First-principles data

Calculations on Fe7Ni (Cmmm) with r2SCAN (remark: doubtful: it includes the strain energy of another functional's geometry) yield a ΔH_f of 0.02 eV per atom.